Formula & Space group & Case & Theory & Remark & Result \\
\hline
triclinic AgBSe2 & P-1 & sheet, 1 ML & GW (G₀W₀@r²SCAN) & - & calculated electronic band gap 3.4 eV \\
monoclinic Ni10PtPdFe4 & P2/m & - & EAM (force field) & - & speed of sound (shear waves, polycrystal) 2.472 km s⁻¹; Debye temperature from elastic constants 366.1 K \\
tetragonal scheelite bismuth orthovanadate & I4_1/a & Pt_{V}, 1-in-4 replacement & HSE06 hybrid DFT & - & calculated largest Eg near the Fermi energy 1.372 eV; calculated HOMO-LUMO gap 0.000 eV \\
hexagonal tungsten silicide & - & Ir_{W}, 1-in-9 replacement & GGA-PBEsol & - & ΔE_sub 1.6 eV \\
hexagonal SnZrScC & P6_3mc & (11-20) surface plane, t_film = 6.7 Å & r2SCAN meta-GGA & - & density of states within about 0.2 eV of the Fermi energy 0.628 states/eV per atom \\
γ2-Al8Mn5 & - & Mo_{Al} (next to 8 Al and 3 Mn), 1-in-16 replacement & HSE06 hybrid DFT & - & density of states within about 0.4 eV of the Fermi energy 0.386 states/eV per atom; spin polarisation of the electronic states near the Fermi level -24.76 %; total spin magnetic moment of the cell 36.27 μB; maximum atom-resolved spin moment 4.030 μB \\
tetragonal ZnMgO2 & I-42d & V_{Mg} (q = 0), 32-atom simulation cell, +0.75% equibiaxial strain parallel to (001) & SCAN & - & total spin magnetic moment of the cell 2 μB; maximum atom-resolved spin moment 0.392 μB \\
HfZr3S4Se4 & P3 & P substituting for S (next to 1 Hf and 2 Zr), 1 in 12 & MACE-MPA-0+D3(BJ) (machine-learned potential) & - & ΔE_sub 2.2 eV \\
tetragonal Tl2SeBr6 & I4/m & V_{Tl} (q = 0), 36-atom cell, chemical potentials of the pure elements & PET-OMat-S (machine-learned potential) & - & formation energy E_f 2.0 eV \\
rhombohedral SnPd2Sc2 & R-3m & (0001) surface plane, t_film = 4.9 Å & rMS-RPBEl & - & density of states within about 0.2 eV of the Fermi energy 0.809 states/eV per atom \\
tetragonal FeVTi2 & P4/mmm & - & HSE06 hybrid DFT & - & density of states within about 0.4 eV of the Fermi energy 0.620 states/eV per atom \\
trigonal CoFe3Mn2 & P3m1 & - & GGA-PBEsol & - & density of states within about 0.4 eV of the Fermi energy 1.161 states/eV per atom; spin polarisation of the electronic states near the Fermi level 50.69 %; maximum atom-resolved spin moment 2.380 μB \\
Pt4Cu & R-3m & - & GGA-PBEsol & - & lowest Γ-point phonon frequency excluding acoustic modes (imaginary reported as negative) 40.12 1/cm \\
rhombohedral ZnRh3Ca2 & R-3m & Li_{Zn}, 1-in-4 replacement & GGA-PBEsol & - & ΔE_sub 0.9 eV \\
tetragonal AuNiPt4 & P4/mmm & (101) surface plane, t_film = 10.7 Å & HSEsol & - & work function Φ 5.2 eV \\
post-perovskite calcium ruthenium trioxide & - & - & GGA-PBEsol & - & enthalpy of formation -1.9 eV per atom \\
tetragonal zinc selenogallate & P-42m & Bi_{Se}, 1-in-16 replacement & PET-OMat-S (machine-learned potential) & - & ΔE_sub 2.1 eV \\
orthorhombic In2Ag3Au8 & Cmmm & - & GGA-PBEsol & without LO-TO splitting & highest phonon wavenumber at q = 0 (without LO–TO splitting) 169 1/cm \\
Ti3Cu2 & I4/mmm & (110) surface, 6.5 Å film & DFT-LDA & - & work function Φ 4.4 eV \\
WMo4S10 & Cm & sheet, 1 layer & BEEF-vdW & - & VBM depth below vacuum 6.2 eV \\
tetragonal ZnPd6Mo & P4/mmm & Mo_{Zn} (q = 0), 32-atom cell, chemical potentials of the pure elements & r²SCAN+SOC & - & formation energy E_f 2.4 eV \\
LaIr2In2 & I4/mmm & - & BEEF-vdW & doubtful: it includes the strain energy of another functional's geometry & enthalpy of formation -0.4 eV per atom \\
orthorhombic ZnAg2F5 & Cmcm & (001) surface plane, t_film = 10.6 Å & GGA-PBEsol & - & density of states within about 0.2 eV of the Fermi energy 0.653 states/eV per atom \\
RhCo3 & Pm-3m & Au substituting for Rh, 1 in 8 & r2SCAN meta-GGA & - & density of states within about 0.4 eV of the Fermi energy 0.773 states/eV per atom; spin polarisation of the electronic states near the Fermi level -64.54 %; maximum atom-resolved spin moment 2.098 μB \\